Ge4 Li3 Rh8 Zn1 (I4/mmm) by r2SCAN => computed band-gap energy 0.0 eV
Cr3Co (Pm-3n) by mBEEF => net magnetic moment μ 0.7 μ_B/atom